Q: What does ωB97M(2)//PBE0-D3(BJ) give for the gas-phase reaction [MgEt2]2 → 2 MgEt2 (remark: not checked against measurements)?
A: The dissociation enthalpy at 298 K is 106.2 kJ mol⁻¹.

Q: What does r²SCAN + SOC + Boltzmann transport give for CaCu5-type Cu5Sr (remark: the same calculation in r2SCAN missed its lab check)?
A: The a-axis phonon-limited resistivity at 673 K is 31.0 uOhm cm, the ρ_c(673 K), phonon-limited is 15.7 uOhm cm and the phonon-limited electrical resistivity at 673 K, averaged over directions is 23.4 uOhm cm.

Q: What does harmonic transition-state theory on rev-vdW-DF2 give for *CCN → *C2 + *N on theta-CuAl2(001) (Al-terminated) (remark: this method missed its lab check on barriers)?
A: The log₁₀ of the forward rate constant k_f (s⁻¹) at 200 °C is -5.6, the log₁₀ of the forward rate constant k_f (s⁻¹) at 300 °C is -2.4, the log₁₀ of the forward rate constant k_f (s⁻¹) at 400 °C is -0.1 and the base-10 logarithm of the per-site reverse rate constant in s⁻¹ at 300 °C and unit coverages is -3.6.

Q: What does rev-vdW-DF2 give for the band of the Si-H stretch of SiH2 bonded to two Si (the higher in wavenumber of 2 such; one mode per cell) at the reacting site before the step H* + H* → H2(g) (with both atoms from the first of two neighbouring top atoms that aren't dimerised (SiH-H and GeH-H); each site atom also has an outer H) on H-terminated Si(001)-(2×1) (2.4 nm² supercell) (remark: not checked against measurements)?
A: The integrated IR absorption intensity per cell, polarised along the surface normal is 8.5 km/mol.

Task: estimate the rev-vdW-DF2//r²SCAN+rVV10 result for the reaction W(CO)6 → W(CO)5* + CO* on bare (110) face of tungsten (1.13 nm² surface unit cell) (remark: r2SCAN+rVV10 missed its lab check on barriers; a lower path may exist; other bonds change too; the adsorbed molecule has a nearly broken bond).
Answer: barrier height measured from the adsorbed state 0.16 eV

Q: What does r²SCAN+rVV10 give for the reaction Hf(OiPr)4 → Hf(OiPr)3* + OiPr* (Hf(OiPr)4 = tetraisopropoxohafnium) on amorphous Al2O3 with 7.2 OH per nm² (2.22 nm² cell) (remark: an unconfirmed saddle; one patch of a glass that a learned potential made; other bonds change too; the saddle may be that of another motion; the slab has a lower form)?
A: The Hf–O separation at the saddle point for the bond that forms is 2.31 Å, the O–Al separation at the saddle point for the bond that forms is 1.82 Å, the d_TS(Hf–O) of the bond cleaved in the reaction is 2.45 Å and the lower limit on the imaginary-mode wavenumber at the TS is 40 cm-1.

Q: What does optB88-vdW//rev-vdW-DF2 give for a layer of adsorbed NH on aluminum-terminated Al3Ti (110) (1.4 nm² surface supercell) (remark: not checked against measurements; lies above a mixture of thinner and denser layers in rev-vdW-DF2)?
A: The adsorbate formation energy averaged over the layer, 6.4 nm⁻², with chemical potentials set by NH3(g) and H2(g) is -0.99 eV, the adsorbate formation energy averaged over the layer, 8.6 nm⁻², with chemical potentials set by NH3(g) and H2(g) is -0.94 eV and the adsorbate formation energy averaged over the layer, 10.7 nm⁻², with chemical potentials set by NH3(g) and H2(g) is -0.93 eV.

Q: What does r²SCAN give for monoclinic (P21/c) HfO2 with Lu on 12.5% of the cation sites and compensating vacancies on 3.12% of the O sites (stress-free, one quasi-random Hf28Lu4O62 cell) (remark: not checked against measurements)?
A: The one third of the trace of the optical dielectric tensor is 4.41.

Task: estimate the r²SCAN result for the point defect Ag_i in hexagonal moly disilicide.
Answer: d_min(Ag–Si), q = +1 2.20 Å

Q: What does rev-vdW-DF2 give for the Al_Mo defect 4.4 Å below the Mo(110) surface?
A: The Δz of Al from the topmost clean-surface atoms (positive outward) is -4.40 Å, the Al displacement from the ideal lattice site is 0.03 Å, the Al–Mo nearest-neighbour distance is 2.74 Å, the atoms-in-molecules (AIM) charge of aluminum is 0.96 e and the maximum atomic displacement d_max in the host is 0.05 Å.

Q: What does rev-vdW-DF2//r²SCAN+rVV10 give for the removal of one surface atom as AlF3(g) on AlN (10-10) surface, bare before adsorption, with 4.3 × 10¹⁴ F atoms/cm² adsorbed (surface unit cell of 0.93 nm²) (remark: not checked against measurements; a rebuilt layer, which a real surface needn't reach; an upper bound)?
A: The ΔE_removal at the most favorable site found, with any ligands drawn from the surface is 6.78 eV.

Q: What does rev-vdW-DF2 give for Al/Rh-terminated RhAl(110) with adsorbed AlH3 (remark: this method missed its lab check on binding energies)?
A: The G_ads (harmonic), 10 Pa, 200 °C is -2.10 eV, the G_ads (harmonic), 10 Pa, 300 °C is -1.88 eV and the G_ads (harmonic), 10 Pa, 400 °C is -1.66 eV.

Q: What does HSE give for the point defect As_N in beta-trisilicon tetranitride (charge -1, spin 1/2, on the N site with 3 Si at a mean 1.74 Å, about C1 symmetry, nucleus: Si with 4 N at 1.71 to 1.74 Å, 3.2 Å from the atom with the most spin) (remark: this charge is never the stable one; the isotropic part lacks core polarization)?
A: The ²⁹Si Fermi contact term is -118 MHz and the anisotropic part b of the silicon-29 hyperfine interaction (where A∥ = a + 2b) is -6.94 MHz.

Q: What does r²SCAN with semicore states give for a Zn atom (bonded to 4 O at 1.85 to 2.10 Å) in reduced-density amorphous InGaZnO4 (ρ = 5.24 g cm⁻³) (defect-free, melt-quenched sample 4) (remark: such values missed their lab check; a learned potential made the glass)?
A: The ⁶⁷Zn quadrupole coupling constant (C_Q) is 29.5 MHz.

Q: What does rev-vdW-DF2 on r²SCAN+rVV10 geometries give for one Ir atom on a free-standing 1H-MoSe2 monolayer with an Se tetravacancy, two adjacent sites vacant in both the top and bottom faces (remark: not checked against measurements; leaving the opening costs more)?
A: The ΔE‡ for passage through the sheet, relative to the landing site is 0.41 eV.

Q: What does HSE06 ΔSCF on r²SCAN+rVV10 geometries give for a surface Hf atom (bonded to 6 O, and to C of the adsorbate; 0.8 Å below the adsorbate-free surface's top heavy atom) beside intact adsorbed InMe3 on clean m-HfO2(-111) (surface coverage 0.76 nm⁻²) (remark: its lab check passed, but had no case like this; its calibration, in a metal, may not carry over; less sure for a transition metal in a compound)?
A: The Hf 4f7/2 core-electron binding energy (CEBE) from the adsorbate-free substrate's vacuum level on a scale anchored to one measured line is 21.61 eV.

Q: What does RPBE//PBE0-D3(BJ) give for the gas-phase reaction SiCl3N(C(CH3)(NCH3))(CH3) → SiCl3NC(CH3)(NCH3) + CH3 (remark: not checked against measurements)?
A: The reaction enthalpy Δ_rH at T = 298 K is 293.1 kJ mol⁻¹.

Task: estimate the PBEsol + Boltzmann transport with a constant relaxation time result for Zr3As2 [Pnma] (r2SCAN structure, axes b < c < a) (remark: the same calculation in r2SCAN missed its lab check on Hall coefficients for a constant mean free path; a component's sign depends on the scattering that is assumed).
Answer: ordinary low-field Hall coefficient R_H for B ∥ a at 295 K (negative for electrons) -5.66 ×10⁻¹⁰ m³/C, ordinary Hall coefficient R_0 at 295 K in a weak field parallel to b (negative for electron-like carriers) -28.9 ×10⁻¹⁰ m³/C, ordinary Hall coefficient R_0 in the low-field limit (T = 295 K, H ∥ c, negative for electrons) 6.90 ×10⁻¹⁰ m³/C and direction-averaged ordinary low-field Hall coefficient R_H at 295 K (negative for electrons) -9.21 ×10⁻¹⁰ m³/C

Q: What does GGA-PBEsol give for Pca2₁ HfO2 with 3.12% Sr on cation sites, compensated by vacancies on 1.56% of O sites ((111) thin film, in-plane biaxial strain -3%, one Hf31SrO63 quasirandom supercell, homogeneous ferroelectric switching along the polar/spacer layer-exchange path) (remark: not checked against measurements)?
A: The activation barrier for ferroelectric switching is 42.9 meV per formula unit, the end-point energy difference of the switching path (final minus initial) at fixed dopant arrangement is 37.1 meV per formula unit and the P_s = ΔP/2 along the c axis is 52.2 μC/cm2.

Task: estimate the ωB97M-V/C-PCM//B3LYP-D4 result for OH⁻ attack on SiH3-Cl in water leading to Si–Cl cleavage (with 3 extra water molecules treated explicitly, 1 mol L⁻¹ etchant, direct pathway involving no adduct) (remark: this method missed its lab check; rough, as its top isn't a saddle).
Answer: overall free-energy barrier ΔG‡ (25 °C, largest climb from the reactants or any earlier minimum) 37.9 kJ mol⁻¹ and per-bond log10 TST rate (rate in s⁻¹) for 1 M etchant at T = 25 °C 6.2

Q: What does transition-state theory on rev-vdW-DF2//r²SCAN+rVV10 give for the reaction PH3(g) → PH2* + H* (dissociative adsorption) at the two atoms of one dimer (bare Si and bare Si) on adsorbate-free Si(001)-2×1 with one P atom on the nearest crystallographically similar top site not bonded to the site (surface cell area 2.36 nm²) (remark: r2SCAN+rVV10 missed its lab check on barriers)?
A: The log10 r (r in s⁻¹ per free site), from the gas phase at 1 Torr and 600 °C is 4.5, the log10 r (r in s⁻¹ per free site), from the gas phase at 1 Torr and 800 °C is 4.2 and the log10 r (r in s⁻¹ per free site), from the gas phase at 1 Torr and 1000 °C is 4.0.

Q: What does r²SCAN+rVV10 give for one N2 molecule on free-standing monolayer 1H-MoS2 with one Mo vacancy (chemisorbed) (remark: one such state, which may not be the lowest)?
A: The N-N bond length in the molecule is 1.246 Å, the displacement of the most displaced sheet atom is 0.48 Å and the total spin magnetic moment is 0.00 μ_B.

Q: What does PBE0-D3(BJ)//ωB97X-D3(BJ) give for the gas-phase dissociative electron attachment e⁻ + RuMeF2 → RuMeF⁻ + F (remark: not checked against measurements; a structure keeps a stray imaginary mode)?
A: The minimum energy thermochemically required for the reaction at 0 K is 3.00 eV.

Q: What does r²SCAN+rVV10 give for Hf0.5Zr0.5O2 (polar orthorhombic, Pca2_1) co-doped with Al on 3.12% and Ga on 3.12% of cation sites, with charge-compensating vacancies on 1.56% of the O sublattice (stress-free boundary conditions, one quasirandom Hf15Zr15AlGaO63 simulation cell, whole-cell polarization switching that swaps polar and spacer layers)?
A: The anion switching displacement relative to the cations (mean) is 0.481 Å and the Z* of an anion averaged over its travel is -1.96 e.